Simulation summary

ScGeBiTe4 in R3m, two-dimensional (2D) nanosheet, 1 layer
functional: vdW-DF2
electron band mass: 0.74 m_e